Simulation summary

At the r²SCAN+rVV10 level, CsPdNpTe3 [P21/m, No. 11] shows a largest spin moment within a sphere of 3.53 μB.